Calculated properties

Q: What does r2SCAN give for Mg at the Ga position next to N at the O position (MgGa–NO) in beta-gallium(III) oxide (lowest-energy configuration for each charge state) (remark: the supercell may bias an open shell's anisotropy; not checked against measurements)?
A: The minimum eigenvalue of the elastic dipole tensor P(q = +3), electron chemical potential at the VBM (positive for a defect that expands the host) is 5.2 eV, the intermediate principal component of the defect elastic dipole in charge state +3, Fermi energy at the valence-band maximum, positive for a defect that expands the host is 15.3 eV and the highest elastic dipole principal value for the defect with charge +3, Fermi level at the top of the valence band (expansion positive) is 21.8 eV.

Task: estimate the HSE06 result for B at the Al position next to O at the N position (BAl–ON) in wurtzite aluminum nitride (space group P6_3mc, No. 186) (lowest-energy configuration for each charge state) (remark: not checked against measurements).
Answer: minimum eigenvalue of the elastic dipole tensor P(q = +1), electron chemical potential at the VBM (positive for a defect that expands the host) -17.3 eV, intermediate principal component of the defect elastic dipole in charge state +1, Fermi energy at the valence-band maximum, positive for a defect that expands the host -11.0 eV and highest elastic dipole principal value for the defect with charge +1, Fermi level at the top of the valence band (expansion positive) -1.0 eV